Computed values

Within ωB97M-V//r²SCAN+rVV10, pyridine adsorbed on fluorinated bixbyite In2O3(111), with 10.1 F per nm² (0.56 intact molecules per nm²) (remark: not checked against measurements; one of several forms of this termination) is found to have an adsorption energy E_ads (negative = exothermic) of -1.75 eV.

Within HSE06-D3//r²SCAN+rVV10, the BCl3/NiO(100) adsorption system with a bare substrate (0.73 intact molecules per nm²) (remark: not checked against measurements; no Hubbard U) is found to have an adsorption energy E_ads (negative = exothermic) of -2.46 eV.

Ni(dmap)2 adsorbed on Ni/Si-terminated NiSi(111) precovered with 3.9 I per nm² (1.54 nm² cell, dmap: 1-dimethylamino-2-propoxide) was studied in r²SCAN+rVV10//rev-vdW-DF2 (remark: the same calculation in rev-vdW-DF2 missed its lab check on clean surfaces), where its E_ads (negative if bound) equals -4.16 eV.

Within rev-vdW-DF2//r²SCAN+rVV10, MoO2Cl2 on the pristine SrO-terminated (001) surface of tetragonal SrTiO3 (0.83 intact molecules per nm²) (remark: not checked against measurements; the real surface's reconstruction is left out) is found to have an adsorption energy E_ads (negative = exothermic) of -3.51 eV.